| formula | system | theory | result |
|---|---|---|---|
| substitutional Ru at a top-layer Si site of the Si-terminated NbSi₂(10-12) surface | off-site relaxation of Ru | rev-vdW-DF2 | vertical offset of Ru above the highest atoms of the clean substrate 0.09 Å; off-site displacement of Ru 1.18 Å; shortest Ru–Si distance 2.31 Å; shortest Ru–Nb distance 2.50 Å; QTAIM charge of Ru -0.96 e; maximum atomic displacement d_max in the host 0.27 Å |
| Ru in place of one N atom in the top plane of the TiN(100) surface | off-site relaxation of Ru | rev-vdW-DF2 | vertical offset of Ru above the highest atoms of the clean substrate 1.03 Å; off-site displacement of Ru 1.03 Å; shortest Ru–Ti distance 2.48 Å; QTAIM charge of Ru -1.19 e; maximum atomic displacement d_max in the host 0.10 Å |